* monoclinic gallium sesquioxide, Cd<sub>Ga</sub>, on the Ga site with 6 O neighbours at a mean 2.00 Å, net spin 1 μB at charge 0 and 0 μB at charge -1: HISS (remark: this method missed its lab check) ε(0/−1) − E<sub>v</sub> 1.43 eV, E<sub>c</sub> − ε(0/−1) 3.96 eV
* the aqueous equilibrium [Ce(H2O)8]³⁺ + H2P2O7²⁻ ⇌ [Ce(H2P2O7)(H2O)7]⁺ + H2O, ligand, in any protonation state: pyrophosphate: ωB97M-V/SMD//B3LYP-D4 with no outer waters (remark: this method missed its lab check; the method's mean absolute error on like measurements is 9.3 log units) log K for binding at 25 °C 14.3, standard Gibbs free energy of reaction at 25 °C -81.6 kJ/mol
* a shorted capacitor of wurtzite Al0.86Sc0.14N (0001) between Ta-ended TaN(111) electrodes, 8 cation planes thick, ordered alloy with zigzag chains of the rarer cation, rock-salt TaN strained to fit the film, abrupt single-domain model: TASK on r²SCAN+rVV10 geometries (remark: not checked against measurements; an electrode reconstructed) E<sub>⊥</sub> in the film (normal to the film plane, negative if opposing P) 1.0 MV/cm
* wurtzite GaN (P63mc), B on Ga's site next to Li on Ga's site, net spin 0 μB at charge 0 and 1 μB at charge -1: HISS (remark: the same atoms are lower as another defect; a lower electronic state was found; from an extrapolated curve; such values missed their lab check) ΔE<sub>rel</sub> at q = -1, initial geometry q = 0 4.06 eV
* gallium zinc oxide (amorphous, 2 Ga per 1 Zn), O atom (bonded to 3 Ga at 1.87 to 1.94 Å), defect-free, quenched sample 6: HSE06 on r²SCAN geometries (remark: such values missed their lab check; a learned potential made the glass) C_Q (e²qQ/h) of ¹⁷O 6.40 MHz
* bare Cu(110) surface, ordered monolayer of the phosphonic acid C12H27O3P (R-PO(OH)2 → RPO3H* + ½ H2, R = dodecyl), 3.19 molecules per nm², 2 per cell: rev-vdW-DF2 (remark: this kind of calculation missed its lab check; such tilts were far too large) tail tilt ⟨θ⟩ from the surface normal 53.5 °
* Re (P63/mmc), free-standing 1.9 nm thick (10-11) film, 18 atomic layers, both faces Re-terminated and cut 0.35 Å above the next layer: PBEsol + non-self-consistent spin-orbit coupling on rescaled r²SCAN geometries DOS at E<sub>F</sub> 0.821 states/(eV atom)
* the gas-phase dissociative ionization e⁻ + MnCp(CO)2(OH2) → MnCp(CO)(OH2) + CO⁺ + 2 e⁻: r²SCAN-D4//ωB97X-D3(BJ) (remark: not checked against measurements; the double hybrid and the other functionals disagree; a ground state's spin is unsure) thermochemical threshold at 0 K 16.01 eV
* Ta(110) clean surface, reaction NMe2* + H* → HNMe2 (ligand's removal by adsorbed hydrogen; following HNMe2 → NMe2* + H*), 1.23 nm² cell: RPBE//r²SCAN+rVV10 (remark: not checked against measurements) ΔE<sub>rxn</sub> (separated products) 1.28 eV, energy of reaction to the adsorbed products (desorption not included) 0.72 eV, product desorption energy 0.56 eV
* the transition state of the gas-phase ligand exchange MoH2(EtCp)2 + Al(CH3)3 → MoH(EtCp)2(CH3) + AlH(CH3)2, singlet path: ωB97X-D3(BJ) magnitude of the imaginary wavenumber 483 cm^-1, length of the extra molybdenum-aluminum bond connecting the two reaction partners 3.28 Å, Mayer bond order of the additional Mo–Al bond between the two reactants 0.15, overall charge on the first reactant's atoms by Hirshfeld (stockholder) partitioning 0.45 e
* hexagonal hafnium metal (Hf) (P6<sub>3</sub>/mmc, no. 194), Pd<sub>Hf</sub>: PBEsol on r²SCAN geometries (remark: not checked against measurements) solution energy of Pd relative to bulk Pd -0.60 eV
* perovskite SrTiO3 with 2 Ba for Sr and 2 Zr for Ti in 8 formula units, one quasi-random cell, stress-free, space group Cc, pseudocubic axes a ≤ b ≤ c: DFT (PBEsol) (remark: the same calculation in PBEsol on the r2SCAN+rVV10 structure missed its lab check) high-frequency dielectric constant along a 5.60, ε<sub>∞</sub> along b 5.60, optical-frequency dielectric constant for E ∥ c 5.35
* an O vacancy with added 2 H near the interface of amorphous Al2O3 on SnO(001), 2.7 Å into the SnO from interface 1: HISS (remark: one site in one model; includes a wider rearrangement of the stack; a lower state of another sort isn't counted; the passivant doesn't stay bonded at the defect; not checked against measurements) energy required to remove 2 H as free atoms, with the charge staying at +2 4.16 eV, E<sub>bind</sub> (positive = bound) referenced to 2 H atoms in vacuum, E<sub>F</sub> = E<sub>V</sub> of SnO 4.45 eV, binding energy of 2 H atoms with respect to free atoms, positive for bound, Fermi level at the middle of the SnO band gap 4.25 eV, binding energy w.r.t. 2 gas-phase H atoms (positive when bound), Fermi level at the conduction band edge of SnO 4.16 eV
* 4H-carborundum, Ga<sub>Si</sub>–Mg<sub>Si</sub> complex, 4H polytype, charge 0, spin 3/2, on the hexagonal site of Si and the quasi-cubic site of Si, about Cs symmetry, nucleus: C with 3 Si at 1.85 to 1.87 Å and 1 Mg at 2.12 Å, 3.52 Å from the atom with the most spin, mean of 2 alike: r²SCAN on HSE06 geometries (remark: in a test radical the isotropic part was over 25% off the all-electron value) isotropic HFCC for ¹³C 19.6 MHz, dipolar ¹³C hyperfine coupling constant T (A∥ = a<sub>iso</sub> + 2T) 13.2 MHz
* reaction Al(C2H5)(acac)* → Al(acac)* + C2H5* on Al-terminated Ni2Al3(10-11), acac: acetylacetonate: rev-vdW-DF2 (remark: this method puts whole depositions too far uphill) Δ<sub>r</sub>E for separately adsorbed species 0.28 eV
* V_In near the interface of Al<sub>2</sub>O<sub>3</sub> with cation-terminated In<sub>0.5</sub>Ga<sub>0.5</sub>As(001), 0.3 Å into the In0.5Ga0.5As from interface 2, the lower cation-terminated (001) face of In0.5Ga0.5As against Al2O3, at a site bonded to 2 As + 3 O: HSE06 hybrid DFT (remark: one site in one model; the defect moves or rebonds away from this site) net magnetic moment (spin only) in charge state +1 0.00 μ_B, shortest distance between neighbouring atoms across the vacancy, O-As, charge state +1 1.82 Å
* reaction MoH2Cp2* → MoHCp2* + H* on Si-terminated tetragonal MoSi2(112) precovered with 6.1 Cl per nm², 1.65 nm² cell: RPBE//rev-vdW-DF2 (remark: the surface itself rearranges; includes a transfer of charge that depends on the cell, and is probably overstated; the layer rearranges into a higher form than its reference, and a lower one may exist; the search may have missed a lower arrangement of the layer; may include a further rebuilding of the surface; getting through the layer probably has a higher barrier) energy barrier for the surface reaction from the adsorbed initial state 2.26 eV
* slab model of the monoclinic ZrO<sub>2</sub> (-111) surface (P21/c, free-standing, 6 cation layers), bare, doped with 2 Sm for Zr and 1 O vacancy per 44 Å² cell, dopants in the outermost cation layer: r²SCAN+rVV10 (remark: not checked against measurements) mean change on doping in the bond vectors of cation layer 1, counted from the face near the dopants 0.48 Å, mean change on doping in the bond vectors of cation layer 2, counted from the face near the dopants 0.08 Å, mean change on doping in the bond vectors of cation layer 3, counted from the face near the dopants 0.02 Å, mean change on doping in the bond vectors of cation layer 4, counted from the face near the dopants 0.01 Å, mean change on doping in the bond vectors of cation layer 5, counted from the face near the dopants 0.00 Å, mean change on doping in the bond vectors of cation layer 6, counted from the face near the dopants 0.01 Å
* aqueous H<sub>2</sub>O<sub>2</sub>/F⁻ oxidation of the edge Si(OH)F-Si bond on an H-terminated Si10 cage representing Si(100), 3 further explicit waters, etchant at 1 mol/L, its parts already together, multistep oxidation: r²SCAN-D4/SMD//B3LYP-D4 (remark: this method missed its lab check) free energy of activation ΔG<sub>act</sub> (25 °C, max. rise from reactants or any prior minimum) 23.5 kJ/mol, log10(k<sub>Eyring</sub>/s⁻¹) per bond at 25 °C with 1 mol/L pre-associated etchant 8.7
* the reaction Zr(cyclo[CCHCHCHCH])Cl3* → ZrCl3* + cyclo[CCHCHCHCH]* on Si-terminated ZrSi2(021) (axes c < a < b): harmonic transition-state theory on RPBE//rev-vdW-DF2 (remark: close to its periodic image, so may depend on the cell's size; DFT didn't follow the whole path) log₁₀ of the forward rate constant k<sub>f</sub> (s⁻¹) at 200 °C 1.4, log₁₀ of the forward rate constant k<sub>f</sub> (s⁻¹) at 300 °C 3.2, log₁₀ of the forward rate constant k<sub>f</sub> (s⁻¹) at 400 °C 4.5, common logarithm of the rate constant of the back reaction in s⁻¹ per site, at 300 °C and unit coverages 4.3
* free-standing wz-ZnO(0001) (bulk space group P6_3mc, thickness of 6 cation layers), 2×2 cell, with 1 × (O²⁻ added on the positive face and O²⁻ taken off on the negative face) per 36 Å² cell: PBEsol on r²SCAN+rVV10 geometries (remark: not checked against measurements; unsure, as the film's gap is nearly or fully closed in r2SCAN+rVV10) γ<sub>surf</sub> (mean of both faces) 1.45 J/m2, E − E<sub>bulk</sub>(wurtzite, P63mc) 272.7 meV per cation, vacuum level offset ΔE<sub>vac</sub> (positive polar face minus negative polar face) -0.04 eV
* Ru(0001), with a full layer of H in fcc hollows, P atom (bonded to 3 Cl, and to Ru of the surface) of intact adsorbed PCl3, coverage 0.99 per nm²: r²SCAN on r²SCAN+rVV10 geometries ground-state q<sub>Bader</sub>(P) 1.71 e, P Bader charge (core-hole state, incl. hole charge) 0.73 e, change in adsorbate Bader electron population from the ground state to the core-hole state (overestimates electron transfer) 1.04
* monoclinic indium gallium zinc oxide (InGaZnO<sub>4</sub>) (P2/m, no. 10), Sn<sub>In</sub>–O<sub>i</sub> complex, with its cations ordered, on the In site with 6 O neighbours at a mean 2.19 Å, net spin 1 μB at charge 0 and 0 μB at charge -1: HSE06 hybrid DFT (remark: one charge is never the lowest (negative U); it has rearranged away from the named sites; the pair isn't bound at some charges; such energies were too low in their lab check) E<sub>opt</sub> (vertical), electron photoionization to the conduction band from charge -1 2.00 eV, vertical emission energy for radiative capture of a hole by the defect in charge state -1 1.02 eV
* RhF<sub>6</sub> + HN(CH<sub>3</sub>)<sub>2</sub> → Rh(N(CH<sub>3</sub>)<sub>2</sub>)F<sub>5</sub> + HF (protonolysis, gas phase): PW6B95-D3(BJ)//ωB97X-D3(BJ) (remark: the same calculation in ωB97M-V missed its lab check on activation energies; spin-contaminated) ΔH‡(298 K) relative to separated reactants on the doublet surface -119.2 kJ/mol
* Mg at the coincidence interface of Cu(111) with C-terminated 3C-SiC(-1-1-1), substituting on the most open Cu site, one solute atom per 0.72 nm², matched at 13:9 surface cells, rotated by 13.9°, SiC strained by -1.4% and -1.4%: r2SCAN meta-GGA (remark: not checked against measurements; an idealized interface, with no sites tried inside the SiC) E<sub>seg</sub> relative to a substitutional site in bulk Cu (negative if bound) -0.04 eV
* Ge(100)-(2×1):H with one H per dimer atom, etch step (*Ge)2(*GeH)Ge(OH) + H2O(g) + H2O(g) → (*Ge)(*GeH)Ge(OH)2 + *GeH + H2O(g) (H2O breaking the Ge-Ge back bond, with a second H2O as the proton's relay), 1.28 nm² cell: HSE06-D3(BJ)//r²SCAN+rVV10 with a ωB97M-V cluster correction (remark: r2SCAN+rVV10 missed its lab check on barriers) E<sub>a</sub> (from the adsorbed state) 2.20 eV, transition state energy E<sub>TS</sub> referenced to the free reactants 1.27 eV, energy barrier for the back reaction from the adsorbed product complex 1.27 eV
* layered hexagonal (held flat) Al0.75Sc0.25N with P on 2.08% of the anion sites, stress-free, one quasi-random Al36Sc12PN47 cell: r²SCAN+rVV10 (remark: not checked against measurements) energy difference from the wurtzite phase, E − E<sub>wurtzite</sub> 152.6 meV per formula unit
* cleavage of the Ga–O bond by H<sub>2</sub>SO<sub>4</sub> in water for the Ga(OH)<sub>2</sub>(H<sub>2</sub>O)-OGa(OH)<sub>2</sub>(H<sub>2</sub>O) cluster model of Ga<sub>2</sub>O<sub>3</sub>, 3 further explicit waters, etchant at 1 mol/L, its parts already together, a path on which the metal first binds the new group: ωB97M-V/SMD//B3LYP-D4 (remark: this method missed its lab check; the metal has fewer neighbors than in many solids, so may react far more easily than its film; the metal may hold too few waters; ωB97M-V's barriers on metals are below measured ones; forms with a further bridge, which can be much lower, were left out) continuum solvation contribution to the Gibbs energy of activation at 25 °C -11.7 kJ/mol, zero-point energy contribution to the Gibbs free energy of activation at 25 °C -6.6 kJ/mol, −TΔS contribution to ΔG‡ at 25 °C 4.6 kJ/mol
* In-Ga-Zn oxide (amorphous, 5:1:6 metal atomic ratio), O atom (bonded to 3 In and 1 Zn; 3.67 Å from the defect) at an O vacancy (charge +2; the missing O was bonded to 3 In and 1 Ga; nearest metals In at 2.4 Å, In at 2.5 Å, Ga at 2.6 Å, In at 2.8 Å and Zn at 3.4 Å): HSE06 on r²SCAN geometries (remark: such values missed their lab check; a learned potential made the glass) C_Q (e²qQ/h) of ¹⁷O -2.28 MHz
* isolated W adatom on Al(111) under 1.5% biaxial tensile strain: RPBE (remark: the same calculation in r2SCAN+rVV10 missed its lab check on metal adatoms) ΔE<sub>ads</sub> from the free atom (negative = exothermic) -3.969 eV
* H at an interstitial site in amorphous In-Si oxide (In:Si = 14:1 at. ratio), mean over samples, Fermi level at the conduction band minimum, against ½H2: r2SCAN meta-GGA (remark: a learned potential made the glass; not checked against measurements) E<sub>form</sub> (q = +1, most stable site) -1.64 eV, defect formation energy at the lowest-energy site (q = -1, only the hydride counted for q = -1) 1.30 eV
* hafnon (hafnium(IV) silicate), Bi<sub>Hf</sub>, charge 0, spin 1/2, about D2d symmetry, nucleus: Si with 4 O at 1.62 to 1.63 Å, 3.03 Å from the atom with the most spin, mean of 2 alike: r²SCAN on HSE06 geometries (remark: the isotropic part lacks core polarization) ²⁹Si isotropic hyperfine coupling constant 5.07 MHz, A<sub>dip</sub>(²⁹Si) (A∥ = A<sub>iso</sub> + 2A_dip) -0.53 MHz